We ran r2SCAN+rVV10 on a Sn(110)/Mn2Au(001) junction and found that its interface separation energy is 2.52 J/m^2, its smallest cross-interface atomic separation is 2.81 Å and its Φ(film) − Φ(substrate) is 0.537 eV.

We ran r2SCAN+rVV10 on a Mo5Ge3(100)/Cu(100) junction, coincidence cell 2 and found that its interface separation energy is 2.54 J/m^2, its smallest cross-interface atomic separation is 2.48 Å and its Φ(film) − Φ(substrate) is -0.547 eV.

When a LaSe(100)/Pd16S7(110) junction is calculated with r2SCAN+rVV10, the interface separation energy is 2.48 J/m^2, the smallest cross-interface atomic separation is 2.48 Å and the Φ(film) − Φ(substrate) is -2.63 eV.

We ran r2SCAN+rVV10 on a NiB(010)/monoclinic ZrO2(110) junction (remark: this method failed a lab check: work of separation) and found that its interface separation energy is 1.09 J/m^2.